First-principles data

## substrate-free Hf0.5Zr0.5O2 film with a thickness of 6 cation layers, cut parallel to the (100) plane of the polar Pca21 crystal, c-axis polar, Hf and Zr planes alternating, (1×2) cell, no adsorbates, 2 Nd substituted for Hf and 1 O vacancy in each 51 Å² cell, dopants in the cation layer just below the surface at the face of lower vacuum level before doping
LDA on r²SCAN+rVV10 geometries results
remark: the same calculation in r2SCAN+rVV10 missed its lab check; the doped film is only metastable; the doped film is only metastable with the dopants in the middle
segregation energy relative to the film centre, negative if favourable: -0.002 eV per Nd